First-principles data

[transition-state theory on rev-vdW-DF2//r2SCAN+rVV10] O-terminated TiN(111) with 1 ML O on the sites of the next N layer and H on 1/3 of the O atoms, bis(acetylacetonato)dicarbonylruthenium adsorbed, 1.62 nm² cell, gas at 10 Pa (remark: not checked against measurements): log10 of the equilibrium fractional coverage by the intact molecule, ignoring reactions (250 °C) = -10.0
[transition-state theory on r2SCAN+rVV10] bare Cu(111) surface, reaction SiMe2Cl2 → SiMe2Cl* + Cl* (SiMe2Cl2 = dichlorodimethylsilane), 0.88 nm² cell, gas at 10 Pa (remark: this method missed its lab check on sticking probabilities; the product can fall back, so it assumes a further step that takes 1 s): log10 of the net rate per site in s⁻¹, ignoring competing reactions (150 °C) = -4.4, log10 of the net rate per site in s⁻¹, ignoring competing reactions (250 °C) = -3.5, log10 of the net rate per site in s⁻¹, ignoring competing reactions (350 °C) = -3.4, log10 of the net rate per site in s⁻¹, ignoring competing reactions (450 °C) = -4.4
[transition-state theory on r2SCAN+rVV10] amorphous MoO3 with 4.1 OH per nm² (a model of molybdenum's native oxide), reaction O-H* + Ru(EtCp)2 → O-Ru(EtCp)* + EtCpH (Ru(EtCp)2 = bis(ethylcyclopentadienyl)ruthenium) at a full inhibitor layer of (dimethylamino)trimethylsilane (bound by SiMe3(NMe2) + H* → SiC3H9* + C2H7N; 2.7 per nm²), less one molecule per cell,, 1.46 nm² cell, gas at 10 Pa (remark: not checked against measurements; one patch of a glass that a learned potential made; with estimated vibrations): Arrhenius activation energy of desorption of the gaseous product (250 °C) = 1.41 eV, log10 of the prefactor of desorption of the gaseous product in s⁻¹ (250 °C) = 18.7, log10 of the rate constant of desorption of the gaseous product in s⁻¹ (250 °C) = 5.1
[transition-state theory on ωB97M-V//r2SCAN+rVV10] amorphous HfO2 with 6.7 OH per nm², reaction O-[C3H9Si]* + Hf(OiPr)4 → O-Hf(OiPr)3* + [C3H9Si]OiPr (Hf(OiPr)4 = tetraisopropoxohafnium) at a full inhibitor layer of (dimethylamino)trimethylsilane (bound by SiMe3(NMe2) + H* → SiC3H9* + C2H7N; 2.5 per nm²), 1.19 nm² cell, gas at 10 Pa (remark: not checked against measurements; crowded by its periodic images; one patch of a glass that a learned potential made; with estimated vibrations): log10 of the net rate per site in s⁻¹, ignoring competing reactions (150 °C) = -7.1, log10 of the net rate per site in s⁻¹, ignoring competing reactions (250 °C) = -7.2, log10 of the net rate per site in s⁻¹, ignoring competing reactions (350 °C) = -7.3
[rev-vdW-DF2//r2SCAN+rVV10] bare Ru(0001) surface, reaction HfCl4 → HfCl3* + Cl* at a full inhibitor layer of butyltrihydroxysilane (bound by Si(nBu)(OH)3 → SiC4H11O3* + ½ H2; 5.1 per nm²), less one molecule per cell,, 1.57 nm² cell (remark: not checked against measurements; the reference layer relaxed to a lower form): reaction energy (from the separated reactants to the adsorbed products) = -1.12 eV
[transition-state theory on rev-vdW-DF2//r2SCAN+rVV10] Cu₂O(100) with 5.6 μ-OH per square nanometre (modelling native copper oxide) carrying the O-MoOCl₃* from O-H* + MoOCl₄ → O-MoOCl₃* + HCl, H2 adsorbed, 1.43 nm² cell, gas at 10 Pa (remark: not checked against measurements; the precursor's own reaction is doubtful): log10 of the equilibrium fractional coverage by the intact molecule, ignoring reactions (250 °C) = -7.1
[transition-state theory on optB88-vdW//r2SCAN+rVV10] hydroxylated wurtzite ZnO(0001), with 5.6 bridging OH per nm², reaction Ru(EtCp)2 → Ru(EtCp)* + EtCp* (Ru(EtCp)2 = bis(ethylcyclopentadienyl)ruthenium) at a full inhibitor layer of butanethiol (bound by BuSH + OH* → C4H9S* + H2O; 5.5 per nm²), 1.44 nm² cell, gas at 10 Pa (remark: not checked against measurements; from a constrained structure, not a true saddle; the final products' energy is unknown; the polar slab has an unscreened field; with estimated vibrations): log10 of the net rate per site in s⁻¹, ignoring competing reactions (150 °C) = -115.7, log10 of the net rate per site in s⁻¹, ignoring competing reactions (250 °C) = -93.7, log10 of the net rate per site in s⁻¹, ignoring competing reactions (350 °C) = -78.8
[transition-state theory on ωB97M-V//r2SCAN+rVV10] amorphous Si₃N₄ with surface densities of 4.3 NH₂ and 4.3 NH per nm², reaction C2H2N3* + H2O → triazole + OH* at a full inhibitor layer of 1,2,4-triazole (bound by triazole + NH2* → C2H2N3* + NH3; 3.4 per nm²), 1.16 nm² cell, gas at 10 Pa (remark: r2SCAN+rVV10 missed its lab check on layers' densities and losses; a higher saddle may lie on the way; a lower path may exist; its edge-sharing tetrahedra may be unusually reactive; one patch of a glass that a learned potential made; the slab has a lower form): Arrhenius activation energy of the reaction from the adsorbed state (250 °C) = 2.37 eV, log10 of the rate constant of the reaction from the adsorbed state in s⁻¹ (250 °C) = -10.8, log10 of the reverse rate constant in s⁻¹ (250 °C) = -16.2, log10 of the reaction probability per collision (250 °C) = -20.8
[r2SCAN+rVV10] Si(100)-(2×1) with one Si–NH₂ and one Si–H per dimer and all Si–NH₂ sites along the same edge of the row, MoCl5 adsorbed on a full inhibitor layer of butanethiol (bound by BuSH + NH2* → C4H9S* + NH3; 3.4 per nm²), less one molecule per cell,, 1.18 nm² cell: shortest distance from the molecule's Mo to an inhibitor's S = 2.64 Å, height of the precursor's Mo above the undisturbed layer's top heavy atom = -1.0 Å
[transition-state theory on rev-vdW-DF2//r2SCAN+rVV10] bare Mo(110) surface, reaction Mo(CO)6 → Mo(CO)5* + CO* at a full inhibitor layer of pyridine (bound by pyridine → C5H4N* + ½ H2; 4.6 per nm²), less one molecule per cell,, 1.54 nm² cell, gas at 10 Pa (remark: not checked against measurements; from a constrained structure, not a true saddle; the rate leaves out the wait in a deeper state, so may be far too fast; the top may be a constrained point on the way into the layer; with estimated vibrations): Arrhenius activation energy of the reaction from the adsorbed state (250 °C) = 0.08 eV, log10 of the rate constant of the reaction from the adsorbed state in s⁻¹ (250 °C) = 8.6, log10 of the reverse rate constant in s⁻¹ (250 °C) = -4.9, log10 of the reaction probability per collision (250 °C) = -5.6
[transition-state theory on rev-vdW-DF2//r2SCAN+rVV10] bare W(110) surface, reaction Si(OH)(OtBu)3 → Si(OtBu)3* + OH* (Si(OH)(OtBu)3 = tris(tert-butoxy)(hydroxy)silane) at a full inhibitor layer of butanethiol (bound by BuSH → C4H9S* + ½ H2; 6.1 per nm²), 1.48 nm² cell, gas at 10 Pa (remark: not checked against measurements; a surface atom is drawn up, over an unknown barrier; from a constrained structure, not a true saddle; its electronic state is in doubt; with estimated vibrations): Arrhenius activation energy of the reaction from the adsorbed state (250 °C) = 9.97 eV, log10 of the rate constant of the reaction from the adsorbed state in s⁻¹ (250 °C) = -84.6, log10 of the reaction probability per collision (250 °C) = -100.1
[rev-vdW-DF2//r2SCAN+rVV10] (0001)-oriented AlN (uppermost Al sites ¾ NH₂, ¼ NH₃) with N-bound MoO₂Br left by HBr elimination between MoO₂Br₂ and a surface N-H group, reaction MoO2Br* + H2 → MoHO2* + HBr, 1.00 nm² cell (remark: not checked against measurements; an unconfirmed saddle; the polar slab has an unscreened field; the precursor's own reaction is doubtful): activation barrier (from the adsorbed state) = 1.48 eV, transition-state energy (relative to the separated reactants) = 1.40 eV
[transition-state theory on rev-vdW-DF2//r2SCAN+rVV10] bare Co(0001) surface, reaction [C4H7O]* + Ru(tmm)(CO)3 → [C4H7O]Ru(tmm)(CO)2* + CO (Ru(tmm)(CO)3 = tricarbonyl(trimethylenemethane)ruthenium) at a full inhibitor layer of butanal (bound by butanal → C4H7O* + ½ H2; 6.1 per nm²), less one molecule per cell,, 1.47 nm² cell, gas at 10 Pa (remark: not checked against measurements; a structure isn't fully relaxed; from a constrained structure, not a true saddle; the reference layer relaxed to a lower form; with estimated vibrations): log10 of the rate constant of the reaction from the adsorbed state in s⁻¹ (250 °C) = -27.0
[transition-state theory on ωB97M-V//r2SCAN+rVV10 (no better than guessing on published processes)] Si(100)-(2×1), with one NH2 and one H on each dimer, and every NH2 on the same side of the row versus amorphous SiO2 with 4.1 OH per nm², initial uptake of tetrakis(ethylmethylamido)hafnium with no inhibitor, precursor at 10 Pa (remark: r2SCAN+rVV10 missed its lab check on sticking probabilities; first steps on ideal surfaces, not a film's selectivity; one patch of a glass that a learned potential made; the slab has a lower form; this approach missed its lab check on selectivity; uptake on SiO2 may be too high): log10 of the uptake rate on nitrided Si over that on SiO2 (150 °C) = -0.7, log10 of the uptake rate on nitrided Si over that on SiO2 (250 °C) = -2.2, log10 of the uptake rate on nitrided Si over that on SiO2 (350 °C) = -3.3
[transition-state theory on ωB97M-V//r2SCAN+rVV10 (no better than guessing on published processes)] H/Ge(100)-(2×1) (1 H per dimer atom) vs a-SiO₂ (OH density 4.1 nm⁻²), initial uptake of HfCl4 with no inhibitor, precursor at 10 Pa (remark: r2SCAN+rVV10 missed its lab check on sticking probabilities; first steps on ideal surfaces, not a film's selectivity; one patch of a glass that a learned potential made; the limits are for a further step that takes 1 s or no time; the slab has a lower form; this approach missed its lab check on selectivity): lower limit of log10 of the uptake rate on H-terminated Ge over that on SiO2 (150 °C) = -16.4, lower limit of log10 of the uptake rate on H-terminated Ge over that on SiO2 (250 °C) = -13.9, lower limit of log10 of the uptake rate on H-terminated Ge over that on SiO2 (350 °C) = -12.2, upper limit of log10 of the uptake rate on H-terminated Ge over that on SiO2 (150 °C) = -13.6, upper limit of log10 of the uptake rate on H-terminated Ge over that on SiO2 (250 °C) = -11.8, upper limit of log10 of the uptake rate on H-terminated Ge over that on SiO2 (350 °C) = -10.5
[transition-state theory on rev-vdW-DF2//r2SCAN+rVV10] wurtzite CoO(0001) with 5.7 bridging OH per nm² (a model of cobalt's native oxide), reaction C4H9S* + H2 → BuSH + H* at a full inhibitor layer of butanethiol (bound by BuSH + OH* → C4H9S* + H2O; 5.7 per nm²), 1.40 nm² cell, gas at 10 Pa (remark: r2SCAN+rVV10 missed its lab check on layers' densities and losses; a higher saddle may lie on the way; an unconfirmed saddle; the reference surface relaxed to a lower form; the surface rearranged as it relaxed; this method nearly closes the oxide's gap): log10 of the reaction probability per collision (250 °C) = -13.1
[HSE06-D3(BJ)//r2SCAN+rVV10] Ge(100)-(2×1):H with one H per dimer atom, reaction Ge-H* + MoOCl4 → Ge-Cl* + MoHOCl3, 1.28 nm² cell (remark: r2SCAN+rVV10 missed its lab check on barriers): transition-state energy (relative to the separated reactants) = -0.28 eV
[transition-state theory on ωB97M-V//r2SCAN+rVV10] a-SiO₂ with a surface OH coverage of 4.1 per nm², reaction [C4H12NSi]* + CoCp(CO)2 → [C4H12NSi]Co(C5H5)(CO)* + CO (CoCp(CO)2 = dicarbonyl(cyclopentadienyl)cobalt) at a full inhibitor layer of bis(dimethylamino)dimethylsilane (bound by SiMe2(NMe2)2 + H* → SiC4H12N* + C2H7N; 2.1 per nm²), less one molecule per cell,, 1.45 nm² cell, gas at 10 Pa (remark: not checked against measurements; its electronic state is in doubt; one patch of a glass that a learned potential made; the reference layer relaxed to a lower form; the slab has a lower form; with estimated vibrations): log10 of the net rate per site in s⁻¹, ignoring competing reactions (150 °C) = -11.0, log10 of the net rate per site in s⁻¹, ignoring competing reactions (250 °C) = -8.9, log10 of the net rate per site in s⁻¹, ignoring competing reactions (350 °C) = -7.6
[HSE06-D3(BJ)//r2SCAN+rVV10] amorphous Ta₂O₅ surface with 4.7 OH per nm², after Mo(C₆H₆)₂ adsorption via H transfer from O-H* to a C₆H₆ ligand, giving O-Mo(C₆H₆)(C₆H₆·H)*, reaction Mo(C6H6)(C6H6·H)* + H2 → Mo(C6H6·H)(H2)* + C6H6 (with the co-reactant's H-H bond parted), 1.27 nm² cell (remark: not checked against measurements; one patch of a glass that a learned potential made; the slab has a lower form): reaction energy (from the separated reactants to the separated products) = 1.18 eV
[HSE06-D3(BJ)//r2SCAN+rVV10] (2×1)-reconstructed Si₀.₅Ge₀.₅(100) with each dimer atom capped by one H, reaction MoF6 → MoF5* + F* (opening one of the surface's Si-Ge bonds), 1.22 nm² cell (remark: not checked against measurements; its electronic state is in doubt; one random arrangement of the alloy): reaction energy (from the separated reactants to the adsorbed products) = -0.72 eV
[transition-state theory on rev-vdW-DF2//r2SCAN+rVV10] disordered RuO2 layer on Ru(0001), with 3.8 OH per nm² (a model of ruthenium's native oxide), H2O adsorbed on a full inhibitor layer of (dimethylamino)trimethylsilane (bound by SiMe3(NMe2) + H* → SiC3H9* + C2H7N; 2.5 per nm²), 1.57 nm² cell (remark: r2SCAN+rVV10 missed its lab check on layers' densities and losses; its electronic state is in doubt; one patch of a glass that a learned potential made): Arrhenius activation energy of molecular desorption (250 °C) = 0.67 eV, log10 of the rate constant of molecular desorption in s⁻¹ (150 °C) = 9.2, log10 of the rate constant of molecular desorption in s⁻¹ (250 °C) = 10.7, log10 of the rate constant of molecular desorption in s⁻¹ (350 °C) = 11.8, log10 of the rate constant of molecular desorption in s⁻¹ (450 °C) = 12.5
[r2SCAN+rVV10] amorphous WO3 with 4.1 OH per nm² (a model of tungsten's native oxide), carrying the product of O-H* + Ru(acac)2(CO)2 → O-Ru(acac)(CO)2* + Hacac, reaction Ru(acac)(CO)2* + H2 → RuH(CO)2* + Hacac, 1.46 nm² cell (remark: one patch of a glass that a learned potential made; the precursor's own reaction is doubtful): zero-point correction to the transition-state energy (relative to the separated reactants) = 0.08 eV
[transition-state theory on rev-vdW-DF2//r2SCAN+rVV10] amorphous Al₂O₃ slab terminated by 7.2 F per nm², bis(cyclopentadienyl)ruthenium adsorbed, 1.11 nm² cell, gas at 10 Pa (remark: not checked against measurements; one patch of a glass that a learned potential made; the slab has a lower form): log10 of the equilibrium fractional coverage by the intact molecule, ignoring reactions (250 °C) = -4.9
[transition-state theory on r2SCAN+rVV10] distorted cubic TaN(100), bare, MoO2Cl2 adsorbed on a full inhibitor layer of (dimethylamino)trimethylsilane (bound by SiMe3(NMe2) → SiC5H14N* + ½ H2; 1.9 per nm²), less one molecule per cell,, 1.54 nm² cell (remark: not checked against measurements; a better pose may have been missed; its electronic state is in doubt; the ideal slab's distortion is peculiar to this cell; with estimated vibrations): Arrhenius activation energy of molecular desorption (400 °C) = 5.47 eV, log10 of the prefactor of molecular desorption in s⁻¹ (400 °C) = 19.8, log10 of the rate constant of molecular desorption in s⁻¹ (250 °C) = -33.0, log10 of the rate constant of molecular desorption in s⁻¹ (400 °C) = -21.2, log10 of the rate constant of molecular desorption in s⁻¹ (550 °C) = -13.7